DFT results

With r2SCAN+rVV10, we obtain for the Ru/o-Hf₀.₅Zr₀.₅O₂/Ru stack in short circuit ((111)-oriented Pca2_1 film, (0001)-oriented metal) (6 cation planes thick, ordered alloy, hcp Ru strained to fit the film, abrupt single-domain model, polarization counted from cubic fluorite, with Ta in place of all the outermost cations and 1/2 O added for each outermost cation at its top interface, polarized toward the top interface, at the interface that the polarization points toward) (remark: not checked against measurements; the film became distorted at an interface; the film reconstructed here) a distance from the film's outermost cations to the electrode's first plane of 3.00 Å, a buckling of the electrode's first plane of 0.08 Å, a Bader charge of the nearer half of the electrode of 1.37 e/nm², a mean Bader charge of the film's outermost O of -1.17 e and a greatest height of the film's O beyond its outermost cations of 0.94 Å.

With PBEsol, we obtain for TiO₂ anatase ((100) film at -3% biaxial strain, space group Imma, the ideal anatase cell's axes) (remark: the same calculation in PBEsol on the r2SCAN+rVV10 structure missed its lab check; its symmetry isn't settled) an optical permittivity along a of 6.54, an optical permittivity along b of 7.12 and an optical permittivity along c of 6.13.

With r2SCAN on HSE06 geometries, we obtain for the C–C complex (C(Si)–Cᵢ) in diamond cubic Si (charge 0, spin 1, about D2d symmetry, nucleus: Si with 4 Si at 2.35 to 2.36 Å, 7.22 Å from the atom with the most spin, mean of 8 alike) (remark: the isotropic part lacks core polarization) an isotropic ²⁹Si hyperfine coupling a of -3.71 MHz and an axial ²⁹Si hyperfine coupling b (A∥ = a + 2b) of -0.35 MHz.

With LDA, we obtain for a rutile TiO₂/GeO₂ (001) superlattice (5/1 periodicity in cation planes, lattice fixed at its zero-stress parameters, space group C2/m, directions as in ideal rutile with a ≤ b, single domain at T = 0 K) (remark: the same calculation in r2SCAN+rVV10 missed its lab check; undoped rutile TiO2 comes out much too soft) a mean static permittivity of 132, a static permittivity normal to the layers of 141, a static permittivity along a of 128, a static permittivity along b of 128 and a static permittivity along c of 141.

With r2SCAN, we obtain for an O atom (bonded to 3 In and 1 Zn; 3.59 Å from the defect) at interstitial H (charge -1; as a hydroxyl; nearest metals Ga at 2.5 Å, Zn at 2.5 Å, Ga at 2.9 Å, Zn at 2.9 Å and Zn at 3.2 Å) in reduced-density amorphous InGaZnO₄ (ρ = 4.75 g cm⁻³) (remark: not checked against measurements; a learned potential made the glass; metals trap two of the electrons, and in HSE06 such forms are almost never as stable as charge +1; includes a lasting rearrangement of the glass; without the cell's charged background, about 0.2 eV higher per unit of positive charge; with the core hole its sign may differ) an initial-state O 1s binding-energy shift (relative to its element's mean in the defect-free film) of 0.08 eV and an initial-state O 1s binding-energy shift (relative to the same atom without the defect) of 0.08 eV.

Calculations on isolated Mo atom on suspended pristine graphene (relaxed adsorption geometry) with r2SCAN+rVV10 yield a Bader charge of Mo of 0.21 e, a Hirshfeld moment of Mo of 5.42 μB, a net spin moment of 6 μB and a shortest Mo-C distance of 2.56 Å.

With B3LYP-D4/C-PCM, we obtain for the reaction of HF₂⁻ with Ge(GeH₃)F₂-H (a germanium cluster model) in water that breaks the Ge–H bond (with 3 extra explicit water molecules and 1 M etchant, via an associative route) (remark: this method missed its lab check; ωB97M-V's barriers for Ge and SiGe are far above those from measured etch rates) a Gibbs energy rise at 25 °C (between the two points that set ωB97M-V's barrier) of 123.1 kJ/mol.

Calculations on a surface O atom (bonded to 3 Al; accepting an H bond from O; 2.9 Å below the adsorbate-free surface's top heavy atom) beside intact adsorbed TiI4 on amorphous Al2O3 with 7.2 OH per nm² (coverage 0.90 per nm²) with r2SCAN ΔSCF on r2SCAN+rVV10 geometries (remark: its lab check passed, but had no case like this; one small patch, and a learned potential made the glass; the surface is metastable, as it has a lower form; partly dissociated, with a bond stretched by over 18%; a bond of the surface opens) yield a core-level O 1s binding energy (from the vacuum level of the adsorbate-free surface, calibrated to one measured line) of 535.95 eV, a core-level O 1s binding-energy shift (relative to the substrate's own line) of -0.08 eV, an initial-state part of the O 1s shift (relative to the substrate's own line) of -0.04 eV and a final-state (screening) part of the O 1s shift (relative to the substrate's own line) of -0.04 eV.

Calculations on AlCl on Al/Ni-terminated NiAl(110) with 10.7 preadsorbed O atoms/nm² (0.94 nm² surface supercell) with rev-vdW-DF2 (remark: this method missed its lab check on clean surfaces) yield an adsorption energy (negative if bound) of -4.01 eV and a change in adsorption energy from the clean surface (positive if weaker) of -1.68 eV.

Calculations on the reaction [C4H9O3P]H* + HfCl4 → [C4H9O3P]HfCl3* + HCl at a full inhibitor layer of butylphosphonic acid (bound by BuPO3H2 + OH* → PC4H10O3* + H2O; 3.4 per nm²) on amorphous SiO₂ with 4.1 OH per 100 Å² of surface (10 Pa gas pressure, 1.45 nm² cell) with transition-state theory on r2SCAN+rVV10 (remark: not checked against measurements; an unconfirmed saddle; one patch of a glass that a learned potential made; the slab has a lower form; with estimated vibrations) yield a Arrhenius activation energy of the reaction from the adsorbed state (250 °C) of 0.86 eV, a log10 of the prefactor of the reaction from the adsorbed state in s⁻¹ (250 °C) of 13.1, a log10 of the rate constant of the reaction from the adsorbed state in s⁻¹ (250 °C) of 4.8 and a log10 of the reaction probability per collision (250 °C) of 0.0.

With HSE06, we obtain for V_O–Cl complex near the a-SiO₂/a-InGaZnO₄ interface, model 2 (6.6 angstroms inside the InGaZnO₄ (amorphous) from interface 1) (remark: one site in one model; a nearby site is lower; a lower state of another sort isn't counted; a lower structure may be missing; not checked against measurements) a binding energy (positive if bound) relative to a free Cl atom (Fermi level at the VBM of amorphous InGaZnO4) of 1.67 eV and a binding energy (positive if bound) relative to a free Cl atom (Fermi level at mid-gap of amorphous InGaZnO4) of 2.98 eV.

With r2SCAN ΔSCF on r2SCAN+rVV10 geometries, we obtain for a C atom (bonded to 3 H and Si; one of 3 alike) of intact adsorbed SiMe3(OMe) on Ir(111), with a quarter layer of O in fcc hollows (2×2) (coverage 0.98 per nm²) (remark: not checked against measurements; a bond of the surface opens; the hole is probably overscreened in this small cell) a core-level C 1s binding-energy shift (relative to C bonded to 3 H and Si in gaseous SiMe3(OMe), after adding the adsorbate-free surface's work function) of 0.27 eV and a final-state (screening) part of the C 1s shift (relative to C bonded to 3 H and Si in gaseous SiMe3(OMe), after adding the adsorbate-free surface's work function) of -1.13 eV.

With ωB97M-V//ωB97X-D3(BJ), we obtain for gaseous MnCp(NH2)⁻ (quintet, anion of: amido(cyclopentadienyl)manganese) an electronic energy of the septet relative to the quintet of 0.48 eV.

With DD-PBE0 on HSE06 geometries, we obtain for the vacancy–O complex (V(Ge)–Oᵢ) in diamond-cubic Ge [Fd3̄m, No. 227] (at the measured lattice, charge -1, spin 1/2, about Cs symmetry, nucleus: Ge with 4 Ge at 2.47 to 2.55 Å, 2.55 Å from the atom with the most spin) (remark: probably depends on the cell's size; sensitive to the k-mesh; the isotropic part lacks core polarization) an isotropic ⁷³Ge hyperfine coupling a of -28.2 MHz and an axial ⁷³Ge hyperfine coupling b (A∥ = a + 2b) of -1.57 MHz.

With scalar-relativistic LDA, we obtain for an isolated pair of neutral Ca and Au atoms (lowest electronic state found, classical scattering by the repulsive part of the potential, by centre-of-mass energy) (remark: not checked against measurements) a momentum-transfer cross section (at 100 eV) of 4.34 Å², a momentum-transfer cross section (at 300 eV) of 2.75 Å², a momentum-transfer cross section (at 1000 eV) of 1.54 Å² and a momentum-transfer cross section (at 3000 eV) of 0.810 Å².

Calculations on an O atom (bonded to 2 Si at 1.62 Å with an angle of 127°; 5.0 Å into the amorphous SiO2 from the interface) in a stack of Ge(001) with an overlayer of SiO₂ with HSE06 (remark: one small model of the interface) yield an intrinsic-atomic-orbital (IAO) charge of O (ground state) of -0.93 e.

Calculations on Cd₃Y [Fm3̄m, No. 225] (r2SCAN lattice parameters and atomic positions) with LAK yield a product ρλ of resistivity and mean free path (constant mean free path) of 15.6 ×10⁻¹⁶ Ω m².

With HSE06 on r2SCAN geometries, we obtain for a Zn atom (bonded to 4 O and 1 H; to 4 O without the defect; 1.87 Å from the defect) at interstitial H (charge -1; as H on metal; nearest metals In at 1.8 Å, Zn at 1.9 Å, In at 2.3 Å, Ga at 2.5 Å and Zn at 3.4 Å) in amorphous In-Ga-Zn oxide (In:Ga:Zn = 5:1:3) (remark: such values missed their lab check; a learned potential made the glass; usually not the lowest form at this charge; the sign means little, as η is near 1) a quadrupole coupling C_Q of ⁶⁷Zn of -13.1 MHz.

Calculations on CH₃CH₂CH₂C adsorbed on the (111) facet of CoSi₂ with Si as the terminating layer with optB88-vdW//rev-vdW-DF2 (remark: the same calculation in rev-vdW-DF2 missed its lab check) yield a formation energy (against CH4(g) and H2(g)) of 3.47 eV.

Calculations on gaseous BH3(py) (name: trihydrido(pyridine)boron) with CCSD(T)//ωB97X-D3(BJ) (remark: not checked against measurements) yield a vertical ionization energy of 9.84 eV, an adiabatic ionization energy of 8.54 eV, a vertical electron affinity of 0.15 eV, an adiabatic electron affinity of 0.50 eV and an anion vertical detachment energy of 0.56 eV.

Calculations on the surface reaction Al(C₂H₅)* + H* = Al* + C₂H₆* on the Al/Ir-terminated (110) facet of IrAl with optB88-vdW//rev-vdW-DF2 (remark: the same calculation in rev-vdW-DF2 missed its lab check) yield an activation barrier from the separately adsorbed reactants of 1.91 eV.

With transition-state theory on PBEsol, we obtain for Ni_1 on Ti(0001) (remark: the same calculation in r2SCAN+rVV10 missed its lab check on barriers; the program warned about an electronic state) a rate per path of hopping in the easiest direction (25 °C) of 2e+09 s⁻¹, a rate per path of hopping in the easiest direction (100 °C) of 8.7e+09 s⁻¹, a rate per path of hopping in the easiest direction (250 °C) of 4.7e+10 s⁻¹ and a rate per path of hopping in the easiest direction (400 °C) of 1.2e+11 s⁻¹.

Calculations on w-Al₀.₆₇Sc₀.₃₃N:(Zn,O) with Zn substituting 2.08% of cations and O substituting 2.08% of anions (0 GPa, Al₃₁Sc₁₆ZnN₄₇O quasirandom supercell, single configuration) with LDA (remark: the same calculation in r2SCAN+rVV10 missed its lab check) yield an electromechanical coupling kt² of 30.5 %.

With ωB97M-V with measured sublimation enthalpies, we obtain for the reaction MoOF4(g) + 5/2 SiH(CH3)3(g) → Mo(s) + 2 SiF(CH3)3(g) + 1/2 SiF4(g) + CO(g) + 5/2 H2(g) + 1/2 CH4(g) (remark: this method missed its lab check) a reaction enthalpy at 298 K of -4.07 eV.